First-principles data

AgNi2La2 (P4/mbm) | PBEsol | formation energy -0.3 eV per atom
(10-10) CoIrLa6 surface (R-3), slab thickness = 7.8 Å | optPBE-vdW | N(E) within ~0.2 eV of E_F 1.346 states/eV per atom
CaSiN2 (I-42d), (110) surface, 3.7 Å film | r2SCAN+D3(BJ)-ATM | surface formation energy 1.8 J/m2
BaSbGaS4 (P2_1/m), V_S^0 defect (site 2 of 3), simulation box of 28 atoms | PBEsol | mean outward NN displacement Δr around the defect -0.249 angstrom | largest displacement magnitude among host-lattice atoms 0.424 angstrom
Ga2CaSr, slab model of the (010) surface, around 8 Å in thickness, indices relative to the ordered structure's axes, outermost Ca exchanged for Cd | HSE06 | WF 3.4 eV
PtPd5As (P4/mmm), neutral Pd vacancy (11-fold site), 28-atom cell, from the pure elements | rev-vdW-DF2 (remark: doubtful: it includes the strain energy of another functional's geometry) | ΔE_f 1.1 eV
InRhIrZr (I-4m2), Rh_Zr^0 defect, 32-atom supercell, referenced to the pure elements | PBEsol | ΔE_f 2.6 eV
(010) Ga2Zn3Ag3 surface (C2/m), slab thickness = 5.1 Å | HSE06 (remark: doubtful: it includes the strain energy of another functional's geometry) | surface formation energy 0.8 J/m2
SnHfO4 (I-4m2), Sc_Hf defect, substitution level 1/5 | DD-r2SCANH | theoretical energy gap between occupied and unoccupied states 0.000 eV | net spin magnetization integrated over the cell 1 Bohr magnetons | maximum atom-resolved spin moment 0.294 Bohr magnetons
(110) InFeSc2 surface (P4/mmm), slab thickness = 6.7 Å | PBEsol | surface formation energy 1.6 J/m2
Mg2Ir5ZnB2 (P4/mbm), Pt substituting for Ir (14-fold site), 1 in 20 | SOGGA | N(E) within ~0.4 eV of E_F 0.374 states/eV per atom
SnSrO3 (Imma), Ir_Sr defect, substitution level 1/8 | MS-B86bl | net spin magnetization integrated over the cell 3 Bohr magnetons | maximum atom-resolved spin moment 2.386 Bohr magnetons
AuPt3 (Pm-3m), Cu_Au defect, substitution level 1/8 | r²SCAN | lattice parameter a 3.971 angstrom | mean dopant-site bond length (CN = 12) 2.758 angstrom | volume change per atom -1.053 %
W3MoZr6 (Amm2) | PBEsol (remark: doubtful: it relaxed to a cell whose proportions differ from the given one's by over 8%) | N(E) within ~0.4 eV of E_F 1.411 states/eV per atom | Zr3W2–Zr3Mo2 mixing energy (I4/mmm endmembers as reference) 0.710 meV atom⁻¹
AsP5 (Cm) | rev-vdW-DF2 (remark: doubtful: the gap is so narrow that the bands may be inverted) | m_e* 0.34 m0
MoWNb2Se8 (P-6m2), Ta_Nb defect, substitution level 1/6 | r²SCAN | N(E) within ~0.4 eV of E_F 0.386 states/eV per atom
NiPt2Y3 (P2_1/m) | PBEsol | formation energy -1.0 eV per atom
(100) La2SbO2 surface (I4/mmm), slab thickness = 8.0 Å | HSE06 (remark: doubtful: it includes the strain energy of another functional's geometry) | surface formation energy 0.8 J/m2
Ga3InZn (P1), Cd_Zn defect, substitution level 1/5 | PET-OMAD-S (machine-learned potential) | substitutional energy 0.2 eV
Sn3Ge4Si3 (Imm2), B_Sn defect (site 2 of 3), substitution level 1/9 | PBEsol | substitutional energy 0.6 eV
VNbTaO6 (Cm) | rSCAN (remark: doubtful: it includes the strain energy of another functional's geometry) | Ta2VO6–Nb2VO6 mixing energy (C2/m endmembers as reference) -0.464 meV atom⁻¹
Fe4Pt5Ni (P4/mmm) | PBEsol (remark: without LO-TO splitting) | highest Γ-point phonon frequency 269 1/cm
CoPdPt3Ni4 (Fmm2) | HSE06 | theoretical bandgap energy 0.0 eV
Mo2Zn3O9 (P2_1/m), Ge_Zn defect (site 2 of 3), substitution level 1/6 | PBEsol | substitutional energy 1.4 eV